DFT results

Calculations on Ag3Ca3As2P in P-62c with AM05 yield a theoretical E_gap of 0.00 eV.